DFT results

compound, space group, system, method, remark, result
C54 TiSi2(001) / 4 atomic planes of hcp Ti(0001) / bcc Mo(110) junction, -, "stacked bottom to top, 7:19:21 surface unit cells, max. strain 2.9%, successive twists of 11° and 0° between close-packed directions, a < b < c setting", LDA + Landauer transport, the same calculation in r2SCAN missed its lab check on sharp joins of pure metals; an idealized interface; its magnetic state is unsure; a lower structure may exist, RA of the spin-up channel alone 7.80 fΩ m²; spin-resolved specific resistance (spin down) 7.80 fΩ m²
α-quartz O2Si, P3221, "magnesium incorporated on the silicon sublattice complexed with tin incorporated on the silicon sublattice (Mg_Si–Sn_Si), M_tot = 1 μ_B at q = -1, M_tot = 0 μ_B at q = -2, metastable state at q = -2", HISS, such values missed their lab check, "vertical emission energy for radiative electron capture at charge state -1 3.18 eV; vertical optical ionization energy, electron to the conduction band, initial charge state -2 6.37 eV; vertical transition energy for radiative hole capture, initial charge state -2 2.60 eV; vertical valence-band-to-defect transition energy, initial charge -1 5.79 eV"
reaction Al(CH3)2Cl(g) + Si2H6(g) → Al(SiH3)(CH3)Cl(g) + SiH3CH3(g), -, -, ωB97X-D3(BJ), -, "Δ‡S at 298 K and 1 bar (singlet PES, referenced to separated reactants) -188.3 J/(mol K); ZPE contribution to ΔH‡ relative to the separated reactants on the singlet surface 12.8 kJ mol⁻¹"
alpha-GeTe, R3m, interstitial C, HSE06 + a hydrogenic model with r²SCAN's band mass, "a lower state may be missing; spin-orbit coupling matters here, and is left out; this method missed its lab check", (0/−1) thermodynamic transition level above the valence band edge 0.00 eV; (0/−1) thermodynamic transition level below the conduction band edge 0.72 eV; (−1/−2) thermodynamic transition level above the valence band edge 0.00 eV; (−1/−2) thermodynamic transition level below the conduction band edge 0.72 eV
HfO2 (amorphous), -, "one He atom, lowest-energy solute site in one amorphous cell, centred 2.31 Å from the nearest atom of the solute-free host, minimum solute–host separation r(He–O) = 2.39 Å", PBE0-D3(BJ) on r²SCAN+rVV10 geometries, not checked against measurements; a learned potential made the glass, "insertion energy (from the gas phase, negative when bound) 0.21 eV"
clean molybdenum (110) surface, -, "reaction pyrrole → C4H4N* + H* (by C-H scission), slab cell with a surface area of 1.12 nm²", optB88-vdW//r²SCAN+rVV10, not checked against measurements, E(adsorbed products) − E(separated reactants) -2.29 eV
CHNH(ads) → CNH(ads) + H(ads) on the Ni(111) surface, -, -, optB88-vdW//rev-vdW-DF2, not checked against measurements, Δ_rE for separately adsorbed species -0.17 eV
the reaction 2 Co(CO)4(g) + 1/2 Si2Cl6(g) + 3/2 H2(g) → Co2Si(s) + 8 CO(g) + 3 HCl(g), -, -, r²SCAN+rVV10//rev-vdW-DF2, "this method missed its lab check, putting depositions too far uphill", "electronic energy of reaction 6.14 eV; thermodynamic driving force as ΔG of reaction at 200 °C, each gas at 1 bar 1.27 eV; thermodynamic driving force as ΔG of reaction at 300 °C, each gas at 1 bar 0.34 eV; thermodynamic driving force as ΔG of reaction at 400 °C, each gas at 1 bar -0.58 eV"